LAK on r2SCAN geometries run on amorphous InGaZnO4, O atom (bonded to 2 In, 1 Ga and 1 Zn; 3.68 Å from the defect) at interstitial H (charge -1; as H on metal; nearest metals Zn at 1.7 Å, Ga at 1.8 Å, Zn at 2.7 Å, Ga at 2.9 Å and Zn at 3.0 Å) (remark: such values missed their lab check; a learned potential made the glass; usually not the lowest form at this charge) finished: NQCC C_Q for ¹⁷O = 3.27 MHz